With r²SCAN+rVV10, we obtain for melt-quenched amorphous Sb0.4Se0.32Te0.28 (remark: a learned potential made the glass) a density ρ of 5.531 g/cm3, a Young's modulus of 19.5 GPa, a mean coordination number ⟨r⟩ of 2.58, a mean bond length ⟨d⟩ of 2.763 Å and an energy of formation from the elements of -0.103 eV/atom.
Calculations on melt-quenched amorphous aluminum hafnium oxynitride (Al0.79Hf0.21O0.689N0.611) with r²SCAN with HSE06's shift (remark: a learned potential made the glass) yield a computed Tauc gap energy ET of 4.07 eV and a n(633 nm) of 2.018.
Calculations on amorphous Hf83Sr17 oxide with r2SCAN meta-GGA (remark: a learned potential made the glass) yield a static dielectric constant ε0 of 18.6.
Calculations on melt-quenched amorphous Al0.46Hf0.32Si0.22Ox with r²SCAN with HSE06's shift (remark: a learned potential made the glass) yield a computed Tauc gap energy ET of 5.94 eV and a n(633 nm) of 1.785.
Calculations on melt-quenched amorphous Hf0.36La0.31Ti0.17Al0.16Ox with r²SCAN with HSE06's shift (remark: a learned potential made the glass) yield a computed Tauc gap energy ET of 4.44 eV and a n(633 nm) of 2.055.
Calculations on amorphous Ge10Sb10Te58Se22 with r²SCAN with HSE06's shift (remark: a learned potential made the glass) yield a n(1550 nm) of 4.174.
Calculations on a-Co0.56Fe0.16P0.16Hf0.12 with r2SCAN meta-GGA (remark: a learned potential made the glass) yield a density ρ of 9.273 g/cm3, a mean coordination number ⟨r⟩ of 12.2, a mean bond length ⟨d⟩ of 2.590 Å and an energy of formation from the elements of -0.223 eV/atom.
With r²SCAN with HSE06's shift, we obtain for melt-quenched amorphous Si0.67La0.27Zn0.06Ox (remark: a learned potential made the glass) a n(633 nm) of 1.663.
With r²SCAN with HSE06's shift, we obtain for melt-quenched amorphous Se0.45S0.25Ge0.18As0.12 (remark: a learned potential made the glass) a n(1550 nm) of 2.375.
Calculations on melt-quenched amorphous silicon magnesium tantalum oxynitride (Si0.42Mg0.38Ta0.2O1.167N0.369) with r2SCAN meta-GGA (remark: a learned potential made the glass) yield a form. energy of -2.436 eV/atom.
With r2SCAN meta-GGA, we obtain for melt-quenched amorphous Ta0.68Al0.32Ox (remark: a learned potential made the glass) a static dielectric constant ε0 of 15.3.
With r²SCAN+rVV10, we obtain for melt-quenched amorphous Al0.59Si0.24Li0.17Ox (remark: a learned potential made the glass) a density ρ of 2.739 g/cm3, a Young's modulus of 107 GPa, a mean cation coordination number of 4.24, a mean bond length ⟨d⟩ of 1.792 Å and an energy of formation from the elements of -3.05 eV/atom.
With r2SCAN meta-GGA, we obtain for melt-quenched amorphous hafnium zirconium oxide (Hf0.58Zr0.42O2) (remark: a learned potential made the glass) a static dielectric constant ε0 of 21.7.
With r²SCAN+rVV10, we obtain for melt-quenched amorphous Ga0.3Zn0.29Sn0.24Si0.17Ox (remark: a learned potential made the glass) a density ρ of 5.183 g/cm3, a Young's modulus of 95.1 GPa, a mean cation coordination number of 4.66, a mean bond length ⟨d⟩ of 1.925 Å and an energy of formation from the elements of -2.01 eV/atom.
With r2SCAN meta-GGA, we obtain for amorphous Si69Mg31 oxide (remark: a learned potential made the glass) a static dielectric constant ε0 of 5.50.
Calculations on melt-quenched amorphous SiCNH (atomic ratio Si:C:N:H = 55:21:11:13, ρ = 2.528 g/cm³) with r2SCAN meta-GGA (remark: a learned potential made the glass) yield a static dielectric constant ε0 of 12.5.